Simulation summary

stannite-type copper cadmium tin sulphide, element: Sn by PBEsol, harmonic => DFT-PBEsol per-axis ⟨u²⟩^(1/2) of Sn at T = 298 K 0.0978 Å